With r2SCAN+rVV10, we obtain for rhombohedral Mg4 Te5 Zn1 [R3m] a bulk elastic modulus of 40 GPa.